When Ba_La in LaScGeO₅ [C2/c, monoclinic] (1 in 4) is calculated with PBEsol, the substitution energy E_sub is 3.74 eV. We ran HSE06 on Y_Hf in 1T-hafnium ditelluride (1 in 9) (remark: doubtful: it includes the strain energy of another functional's geometry) and found that its substitution energy E_sub is -0.84 eV. When Sn substituting for Pd in PdSe2 [Pa-3] (1 in 8) is calculated with HSE06, the substitution energy E_sub is 0.84 eV. When Ge_P (next to 4 N) in P₄N₆O [Pnnm, orthorhombic] (1 in 16) is calculated with LDA (remark: doubtful: it includes the strain energy of another functional's geometry), the substitution energy E_sub is 3.56 eV. When Sn_Ge (site 1 of 2) in germanium-III (1 in 48) is calculated with HSE06 (remark: doubtful: it includes the strain energy of another functional's geometry), the substitution energy E_sub is 0.36 eV. We ran r²SCAN on Nb_Ti (site 2 of 2) in TiTaRu₂ [Cmmm, orthorhombic] (1 in 6) and found that its substitution energy E_sub is 1.41 eV. When Mg_Ag in MoPd₉Ag₂ [P4/mmm, tetragonal] (1 in 4) is calculated with r²SCAN, the substitution energy E_sub is -1.74 eV. When Se_Mo in molybdenum diarsenide (MoAs₂) [C2/m, monoclinic] (1 in 12) is calculated with r2SCAN+rVV10, the substitution energy E_sub is 3.47 eV. When F_O in niobium monoxide (NbO) [Pm-3m, cubic] (1 in 12) is calculated with PBEsol, the substitution energy E_sub is 1.88 eV. When Cd substituting for Zn (site 1 of 2) in MgZn4O5 [Immm] (1 in 20) is calculated with vdW-DF3-opt2 (remark: doubtful: it includes the strain energy of another functional's geometry), the substitution energy E_sub is 1.11 eV. We ran rev-vdW-DF2 on Cd_Al in Y₃AlO₆ [Cmc2₁, orthorhombic] (1 in 4) (remark: doubtful: it includes the strain energy of another functional's geometry) and found that its substitution energy E_sub is 7.34 eV. We ran PBEsol on Zr_Sc (14-fold site) in Sc₄Pt₂NiZn [R-3m, rhombohedral] (1 in 16) and found that its substitution energy E_sub is 0.50 eV.